First-principles data

compound & space group & method & formation energy [eV atom⁻¹] \\
\hline
Ba4NI5 & I222 & r2SCAN+rVV10 & -1.8 \\
Ru3La6I2 & C2/m & r²SCAN & -0.7 \\